First-principles data

* SrAg2S2 (I41/amd): LAK direction-averaged hole mass mh (harmonic mean) 0.572 m₀
* PbSiP2 (I-42d): hybrid DFT (HSE06) computed minimum direct band gap 0.804 eV